DFT results

[r²SCAN+rVV10] KCaNpBr6 [P-31c]: nearest neighbours (Ca–Br) = 2.88 Å, nearest neighbours (Np–Br) = 2.90 Å, nearest neighbours (K–Br) = 3.24 Å